Calculated properties

Within r2SCAN+rVV10, CsSe3YZn (Cmcm, orthorhombic) is found to have an energy offset between the first and second valence bands of 0.08 eV. BiPb2Rb2Sb (P3m1, trigonal) was studied in r2SCAN+rVV10, where its energy offset between the first and second valence bands equals 0.29 eV. Cl4CsRbSn (I4mm, tetragonal) was studied in r2SCAN+rVV10, where its energy offset between the first and second valence bands equals 2.72 eV. Within r²SCAN, Na6O5Sn (I4mm, tetragonal) is found to have an energy offset between the first and second valence bands of 0.40 eV. Cl6KNaPd (P312, trigonal) was studied in r2SCAN+rVV10, where its energy offset between the first and second valence bands equals 0.02 eV. Within r²SCAN, chalcopyrite silver aluminium sulfide is found to have an energy offset between the first and second valence bands of 0.23 eV. Cs2Pr2Se6Zr (C2/m, monoclinic) was studied in r2SCAN+rVV10, where its energy offset between the first and second valence bands equals 0.00 eV. Within r²SCAN, Ag7Hf6F31 (R-3) is found to have an energy offset between the first and second valence bands of 0.00 eV. C12H7FO3 (P-1, triclinic) was studied in r2SCAN+rVV10, where its energy offset between the first and second valence bands equals 0.00 eV. O7Sc2Te2 (C2/c, monoclinic) was studied in r²SCAN, where its energy offset between the first and second valence bands equals 0.00 eV. Al2Cl8CsNa (R-3, rhombohedral) was studied in r2SCAN+rVV10, where its energy offset between the first and second valence bands equals 0.00 eV. AgZn2AlO4 (I-42m) was studied in r²SCAN, where its energy offset between the first and second valence bands equals 0.66 eV. Within r²SCAN, Zr3Pd4Bi4 (I-42m) is found to have an energy offset between the first and second valence bands of 0.00 eV. HLuPo (P-6m2, hexagonal) was studied in r²SCAN, where its energy offset between the first and second valence bands equals 0.15 eV. Within r²SCAN, lithium cesium sulfate (Pnma, orthorhombic) is found to have an energy offset between the first and second valence bands of 0.00 eV. B4InLiO10Sr2 (P21/c, monoclinic) was studied in r²SCAN, where its energy offset between the first and second valence bands equals 0.00 eV. Br4Cl2Li3Y (C2, monoclinic) was studied in r2SCAN+rVV10, where its energy offset between the first and second valence bands equals 0.24 eV. CuLi5Se3 (C2/c, monoclinic) was studied in r²SCAN, where its energy offset between the first and second valence bands equals 0.01 eV. Cl6KMg2Na (C2/c, monoclinic) was studied in r2SCAN+rVV10, where its energy offset between the first and second valence bands equals 0.09 eV. INaO6Pd (P312, trigonal) was studied in r²SCAN, where its energy offset between the first and second valence bands equals 0.04 eV. Within r²SCAN, Li7N2I (R3m) is found to have an energy offset between the first and second valence bands of 0.00 eV. Within r²SCAN, F3Ge3O4P (R3, rhombohedral) is found to have an energy offset between the first and second valence bands of 0.00 eV. Within r2SCAN+rVV10, Br8RbTl3 (C2/m, monoclinic) is found to have an energy offset between the first and second valence bands of 0.26 eV. Within r2SCAN+rVV10, AsBaCaMgP (Cmc21, orthorhombic) is found to have an energy offset between the first and second valence bands of 0.20 eV. Within r2SCAN+rVV10, C14H10ClN3O4 (P-1, triclinic) is found to have an energy offset between the first and second valence bands of 0.24 eV. Within r2SCAN+rVV10, Ag2MgSe4Sn (I-4, tetragonal) is found to have an energy offset between the first and second valence bands of 0.10 eV. Within r²SCAN, AcO2SeY (P4mm, tetragonal) is found to have an energy offset between the first and second valence bands of 0.00 eV. Within r²SCAN, CaTiGe2O7 (C2) is found to have an energy offset between the first and second valence bands of 0.25 eV. As4Pt4Ti3 (I-42m, tetragonal) was studied in r²SCAN, where its energy offset between the first and second valence bands equals 0.03 eV. Within r²SCAN, hafnia (C2/m, monoclinic) is found to have an energy offset between the first and second valence bands of 0.01 eV. Al2BaN4O4Si3 (Cmc21, orthorhombic) was studied in r²SCAN, where its energy offset between the first and second valence bands equals 0.00 eV. LaGaSe2 (Pm) was studied in r2SCAN+rVV10, where its energy offset between the first and second valence bands equals 1.85 eV.